{"formula": "Y2NbVO8", "sg": "I-4", "xc": "r2SCAN", "computed bandgap [eV]": 3.31}
{"formula": "Au2GeP3(100) surface", "sg": "P2/c", "case": "sites: 1", "xc": "RPA, on RPBE's structures", "RPA adsorption energy of H [eV]": -0.40, "RPA adsorption energy of Cl [eV]": -0.42, "adsorption energy difference (H minus Cl) in the random phase approximation [eV]": 0.02}
{"formula": "TlBi5B10O24", "sg": "P21", "xc": "r²SCAN with spin-orbit coupling", "r²SCAN band gap including spin–orbit coupling [eV]": 2.42}
{"formula": "Zn2(NH2)F3", "sg": "Pmn21", "xc": "r2SCAN", "bulk modulus [GPa]": 46}
{"formula": "Sc2Rh3Al9(023) surface", "sg": "C2/c", "xc": "r2SCAN", "γ_surf [J m-2]": 1.88}
{"formula": "zirconium digermanide", "sg": "Cmcm", "xc": "r2SCAN", "average energy of a set of vacancies [eV]": 0.99}
{"formula": "Y4As2S3", "sg": "P-3m1", "xc": "r²SCAN+rVV10", "bulk modulus [GPa]": 43}
{"formula": "CaMg7O8(110) surface", "sg": "Fm-3m", "xc": "r2SCAN", "γ_surf [J m-2]": 2.71}
{"formula": "RaBa12O6(O2)7", "sg": "I4/mmm", "xc": "G0W0@r²SCAN", "computed G₀W₀ quasiparticle band gap [eV]": 3.64}
{"formula": "Ti2BiN", "sg": "Cmcm", "xc": "r2SCAN", "formation energy [eV/atom]": -1.09}
{"formula": "Sr3Sc2O6", "sg": "I4/mmm", "xc": "r2SCAN", "volume [Å^3/atom]": 15.0}
{"formula": "ScPtGa2", "sg": "Cmcm", "case": "(041) surface", "xc": "r2SCAN", "γ_surf [J m-2]": 1.47}
{"formula": "HgBe3Te4", "sg": "I-42m", "xc": "DD-r²SCANH with spin-orbit coupling", "excess of the smallest direct bandgap over the fundamental bandgap at the DD-r2SCANH level [eV]": 0.40}
{"formula": "Zn4TeSe2S", "sg": "I-42m", "xc": "HSE06", "computed minimum vertical gap between the valence and conduction bands [eV]": 2.33, "computed band-gap energy (incl. SOC) [eV]": 2.19, "density ρ [g/cm^3]": 5.09, "formation energy with respect to competing phases [meV/atom]": 22}
{"formula": "La3HfN4", "sg": "R-3m", "xc": "r2SCAN", "formation energy [eV/atom]": -1.58}
{"formula": "Rb3GdMgHfO6", "sg": "C2", "xc": "HSE06", "computed minimum vertical gap between the valence and conduction bands [eV]": 5.06, "computed band-gap energy (incl. SOC) [eV]": 5.00}
{"formula": "Ta3V2BeSi3", "sg": "Pnma", "xc": "r2SCAN", "formation energy [eV/atom]": -0.56}
{"formula": "Ga(OH)2Cl", "sg": "Cc", "xc": "r2SCAN", "formation energy [eV/atom]": -1.40}
{"formula": "Hf2Ti10Mo4N15", "sg": "I4/mmm", "xc": "r2SCAN", "elastic shear modulus [GPa]": 181, "elastic modulus (E) [GPa]": 452}
{"formula": "GdNiSn2", "sg": "Pnma", "xc": "r2SCAN", "remark": "the magnetic order is undecided", "maximum atomic magnetic moment μ_max [Bohr magnetons]": 7.14, "magnetisation μ0M [T]": 0.32, "magnitude of the spin polarization at the Fermi level [%]": 3, "energy by which FM order is favored over the best competing order [meV per magnetic atom]": -10}
{"formula": "Sr2(AsO4)Cl", "sg": "P21/c", "xc": "HSE06", "computed minimum vertical gap between the valence and conduction bands [eV]": 5.80}
{"formula": "FeAl7(BAs4O16)(AsO4)5", "sg": "C2", "xc": "r²SCAN+U", "elastic shear modulus [GPa]": 27, "elastic modulus (E) [GPa]": 66}
{"formula": "ThPt3", "sg": "Pm-3m", "case": "neutral Pt-site vacancy (V(Pt))", "xc": "r2SCAN", "total magnetic moment change ΔM upon vacancy formation [Bohr magnetons]": 0.00}
{"formula": "Cu5O5N", "sg": "P-1", "xc": "r²SCAN+U+rVV10", "net magnetization [μB per atom]": 0.00}
{"formula": "Ba2O", "sg": "P-3m1", "case": "(20-21) surface", "xc": "r²SCAN+rVV10", "γ_surf [J m-2]": 0.38}
{"formula": "Ta5HgBi2", "sg": "P4/mmm", "xc": "r2SCAN", "density ρ [g/cm^3]": 13.75, "formation energy with respect to competing phases [meV/atom]": 24, "cohesive energy of the solid [eV/atom]": 5.58, "electronic density of states at the Fermi level N(EF) [per eV per atom]": 0.62}
{"formula": "Li2CaRh2Ga2", "sg": "R-3m", "xc": "r²SCAN+rVV10", "formation energy [eV/atom]": -0.47}
{"formula": "Li9In2N5", "sg": "P-1", "xc": "HSE06", "computed bandgap [eV]": 2.29}
{"formula": "double perovskite Ba2CaTeO6", "xc": "HSE06", "net magnetization [μB per atom]": 0.00}
{"formula": "ZnBeTe2(010) surface", "sg": "Pna21", "xc": "r²SCAN+rVV10", "γ_surf [J m-2]": 0.45}
{"formula": "Ni2TiSn", "sg": "Fm-3m", "xc": "r2SCAN", "bulk modulus [GPa]": 173}
{"formula": "Na4TiTeSe3", "sg": "P21", "xc": "HSE06", "computed bandgap [eV]": 2.46}